low-density amorphous InGaZnO4 (5.53 g/cm³), O atom (bonded to 1 In, 1 Ga and 1 Zn; 3.57 Å from the defect) at interstitial H (charge -1; as H on metal; nearest metals Zn at 1.7 Å, Zn at 1.7 Å, Ga at 3.3 Å, Zn at 3.5 Å and In at 3.7 Å) | LAK on r2SCAN geometries (remark: such values missed their lab check; a learned potential made the glass; usually not the lowest form at this charge) | quadrupole coupling C_Q of ¹⁷O 5.10 MHz